First-principles data

r2SCAN run on β-Si3N4 (P63/m), interstitial N, net spin 0 μB at charge +1 and 1 μB at charge 0 (remark: this method missed its lab check) finished: transition level above valence band (+1/0) = 0.58 eV, transition level below conduction band (+1/0) = 4.41 eV
G₀W₀@r2SCAN + r2SCAN relaxation energies run on zircon (ZrSiO4), substitutional Nb on the Si site (remark: less sure for a partly filled d or f shell; the host's gap may be too narrow; not converged with the cell's size; not checked against measurements) finished: transition level above valence band (+1/0) = 5.22 eV
G₀W₀@r2SCAN + r2SCAN relaxation energies run on sinoite (disilicon dinitride oxide), Ni at an interstitial site (remark: a lower state may be missing; less sure for a partly filled d or f shell; a charge may not be stable; the host's gap may be too narrow; not converged with the cell's size; not checked against measurements) finished: transition level above valence band (0/-1) = 5.61 eV, transition level above valence band (-1/-2) = 5.81 eV
r2SCAN+rVV10 run on Mg on Sn's site in free-standing monolayer 1T-SnS2 (remark: such values missed their lab check) finished: transition level above valence band (0/-2) = 1.41 eV, transition level below conduction band (0/-2) = 0.54 eV, transition level relative to the vacuum level (0/-2) = -5.70 eV
DD-RSH-CAM run on wurtzite aluminum nitride, substitutional W on the Al site (remark: spin-orbit coupling matters here, and is left out; less sure for a partly filled d or f shell) finished: transition level above valence band (+3/+2) = 2.14 eV, transition level below conduction band (+3/+2) = 4.26 eV, transition level above valence band (+2/+1) = 2.71 eV, transition level below conduction band (+2/+1) = 3.69 eV, transition level above valence band (+1/0) = 4.70 eV, transition level below conduction band (+1/0) = 1.70 eV
DD-RSH-CAM + a hydrogenic model with r2SCAN's band mass run on 2H-tungsten diselenide, F at an interstitial site (remark: a lower state may be missing; this method missed its lab check) finished: transition level above valence band (0/-1) = 0.09 eV, transition level below conduction band (0/-1) = 1.42 eV
r2SCAN+rVV10 run on free-standing 2H-MoS2 monolayer with Ta at the Mo site (remark: such values missed their lab check) finished: transition level above valence band (+1/0) = -0.28 eV, transition level below conduction band (+1/0) = 2.05 eV, transition level relative to the vacuum level (+1/0) = -6.44 eV, transition level above valence band (0/-1) = 0.54 eV, transition level below conduction band (0/-1) = 1.22 eV, transition level relative to the vacuum level (0/-1) = -5.62 eV
G₀W₀@r2SCAN + r2SCAN relaxation energies run on beta-silicon carbide, substitutional Cu on the C site (remark: less sure for a partly filled d or f shell; an unsure finite-size correction; not converged with the cell's size; not checked against measurements) finished: transition level above valence band (+3/+2) = 0.99 eV
r2SCAN with HSE06 band edges + a polaron self-interaction correction run on ferroelectric LN (R3c, rhombohedral), Zn at an interstitial site (remark: a lower state may be missing; the host's gap is unsure; the guest may have taken a host atom's site) finished: transition level above valence band (+2/+1) = 4.42 eV, transition level below conduction band (+2/+1) = 0.61 eV
r2SCAN run on interstitial O in a non-crystalline In-Ga-Zn mixed oxide (In:Ga:Zn = 1:3:6 by moles of metal), at a site where it rests at charge 0 as a peroxide ion, with O bonded to Ga at 1.94 Å, Ga at 1.97 Å, Zn at 2.35 Å, and O bonded to Zn at 2.06 Å, Zn at 2.32 Å, Zn at 2.49 Å (remark: a learned potential made the glass; not checked against measurements, and a related check on crystals missed; one site in one model; the holes would rather be in the valence band) finished: transition level above valence band (0/-2) = -0.03 eV
r2SCAN+rVV10+SOC run on Ag on In's site in free-standing monolayer InSe (remark: such values missed their lab check) finished: transition level above valence band (+2/+1) = -0.73 eV, transition level below conduction band (+2/+1) = 2.77 eV, transition level relative to the vacuum level (+2/+1) = -6.97 eV, transition level above valence band (+1/0) = -0.18 eV, transition level below conduction band (+1/0) = 2.23 eV, transition level relative to the vacuum level (+1/0) = -6.42 eV
HSE06 run on zinc-blende GeSi (F-43m), Gd on Si's site (remark: not converged with the cell's size; a charge may not be stable; not checked against measurements; 4f levels left out) finished: transition level above valence band (+1/0) = 0.34 eV, transition level below conduction band (+1/0) = 0.75 eV, transition level above valence band (0/-1) = 0.42 eV, transition level below conduction band (0/-1) = 0.68 eV